1. KInO2 [P63/mmc]: DFT (PBEsol) ΔHf -1.64 eV atom⁻¹
2. HgTl4S2 [P-1]: MS-PBEl (remark: doubtful: it includes the strain energy of another functional's geometry) ΔHf -0.22 eV atom⁻¹
3. CoNi2Al4 [R-3m]: SCAN+rVV10 (remark: doubtful: it includes the strain energy of another functional's geometry) ΔHf -0.70 eV atom⁻¹
4. HfZr7Pt2Cu2 [Cm]: MACE-MPA-0 (machine-learned potential) ΔHf -0.45 eV atom⁻¹
5. MoVS3Te [P3m1]: TM (remark: doubtful: it includes the strain energy of another functional's geometry) ΔHf -0.79 eV atom⁻¹
6. BiTeS [C2/m]: rMS-RPBEl (remark: doubtful: it includes the strain energy of another functional's geometry) ΔHf -0.14 eV atom⁻¹
7. ZnAlNO [Pca21]: PBEsol+D3 ΔHf -1.69 eV atom⁻¹
8. Cs2CaICl3 [Immm]: PET-MAD-S 1.6 (machine-learned potential) ΔHf -2.33 eV atom⁻¹
9. CsRbCu2F6 [I422]: DFT (PBEsol) ΔHf -2.06 eV atom⁻¹
10. Hf2ZrSiC4 [P3m1]: r2SCAN+SOC (remark: doubtful: it includes the strain energy of another functional's geometry) ΔHf -0.35 eV atom⁻¹
11. VHfTaC3 [I4mm]: PET-MAD-S 1.6 (machine-learned potential) ΔHf -0.76 eV atom⁻¹
12. BeCdSn2As4 [I-4]: PET-OMat-S+D3(BJ) (machine-learned potential) ΔHf -0.08 eV atom⁻¹
13. Cd3HgSe3S [Amm2]: PBEsol+D3 (remark: doubtful: it includes the strain energy of another functional's geometry) ΔHf -0.46 eV atom⁻¹
14. Mo3S2Se3Te [Cm], freestanding sheet, 1L nanosheet: r2SCAN+D3(BJ)-ATM+SOC ΔHf -0.70 eV atom⁻¹
15. Hf2TiTe9 [P-1]: r2SCAN+D3(BJ) ΔHf -0.68 eV atom⁻¹
16. In3Ga2As4Sb [Cm]: DFT (PBEsol) ΔHf -0.20 eV atom⁻¹